- Pd (palladium) (space group No. 225), oxygen interstitial defect ($\mathrm{O_{i}}$), most favorable position, O 4-fold coordinated by Pd, with respect to O in gaseous O$_{2}$: r2SCAN+rVV10 on rescaled r2SCAN geometries (remark: the same calculation in r2SCAN missed its lab check on heats of solution; run without spin, though r2SCAN would give the crystal moments) energy of solution ΔE$_{sol}$ (ZPE not included) 0.49 eV, heat of solution with the ZPE correction calculated in r2SCAN 0.54 eV
- the reaction SiHCl3* → SiHCl2* + Cl* on Mo(111): harmonic transition-state theory on RPBE//rev-vdW-DF2 (remark: it probably has a faster way to split; the saddle is mainly another motion than the bond's breaking) common logarithm of the rate constant of the back reaction in s⁻¹ per site, at 300 °C and unit coverages -13.3, log10 of the reaction probability per incident gas molecule at 300 °C -8.0
- alpha-aluminum oxide, magnesium–vacancy complex (MgAl–VO), defect charge of -1: r²SCAN (remark: such values missed their lab check) initial-state O 1s core-level shift ΔE$_{B}$ with respect to the perfect crystal for the atom at 2.2 Å from the defect centre -0.79 eV, initial-state O 1s core-level shift ΔE$_{B}$ with respect to the perfect crystal for the atom at 2.3 Å from the defect centre -0.88 eV, initial-state O 1s BE shift vs. the perfect crystal (avg. of 2 atoms, 2.4 Å from defect center) -0.98 eV, initial-state O 1s core-level shift ΔE$_{B}$ with respect to the perfect crystal for the atom at 2.7 Å from the defect centre -0.21 eV, initial-state ΔE$_{B}$(O 1s), defective minus perfect crystal, for a single atom 2.9 Å from the defect centre (lower signed value of 2 site types there) -0.36 eV, O 1s BE(defective) − BE(pristine), initial state only, single atom, higher-valued of 2 kinds of site at 2.9 Å from the defect centre -0.30 eV
- O-for-N substitution in a monoclinic HfO$_{2}$(001) stack with TiN(111) electrodes on both sides, in the electrode, 3.5 Å from interface 1, coordinated by 6 Ti, 6.3×10¹³ cm⁻²: LAK (remark: one site in one model) net Bader charge of the O atom -1.47 e